Calculations on L12 Pt3In [Pm-3m] with DFT (PBEsol) yield an electrical resistivity at 300 K of 20.0 uOhm cm.
Experiment gives unstrained TiB2 (P6/mmm) a resistivity of 7 μΩ cm. Calculations on AlB2-type TiB2 [P6/mmm] (+1% biaxial strain in the (0001) plane) with r2SCAN meta-GGA yield an electrical resistivity at 300 K of 7.5 uOhm cm.
Calculations on intermetallic TiW2 [I4/mmm] with r2SCAN meta-GGA yield an electrical resistivity at 300 K of 14.9 uOhm cm.
Calculations on B19 WIr [Pmma] (+1.5% biaxial strain in the (001) plane, other dimensions held) with DFT (PBEsol) yield an electrical resistivity at 300 K of 12.2 uOhm cm.
When unstrained Nb0.5Ta0.5 (alloy, Im-3m) is measured, the resistivity is 16.66 μΩ cm (300 K, drawn wire). With DFT (PBEsol), we obtain for ordered Nb0.5Ta0.5 [Pm-3m] (lattice parameters set to NbW values) an electrical resistivity at 300 K of 11.2 uOhm cm.
Measurements on unstrained Ti (hexagonal) find a resistivity of 42 μΩ cm (ideal (bulk) value). With r2SCAN meta-GGA, we obtain for Ti [Fm-3m] (+1.6% biaxial strain in the (111) plane, other dimensions held) an electrical resistivity at 300 K of 45.3 uOhm cm.
Experiment gives unstrained NbN (cubic, Fm-3m) a resistivity of 58 μΩ cm. Calculations on δ′-NbN ((0001) biaxial strain, ε = -1.2%) with DFT (PBEsol) yield an electrical resistivity at 300 K of 14.7 uOhm cm.
With DFT (PBEsol), we obtain for tantalum titanium molybdenum phosphide (TaTiMoP3) [P3m1] (remark: doubtful) an electrical resistivity at 300 K of 64.1 uOhm cm.
Calculations on WTiC2 [P-4m2] with DFT (PBEsol) yield an electrical resistivity at 300 K of 26.3 uOhm cm.
As measured, Rb (Im-3m) has a resistivity of 12.5 μΩ cm (DC). Calculations on body-centered cubic Rb with r2SCAN meta-GGA yield an electrical resistivity at 300 K of 5.0 uOhm cm.
Calculations on strontium aluminum silicide (SrAlSi) [P-6m2] with DFT (PBEsol) yield an electrical resistivity at 300 K of 49.3 uOhm cm.
With DFT (PBEsol), we obtain for W2BSi [P-6m2] an electrical resistivity at 300 K of 38.1 uOhm cm.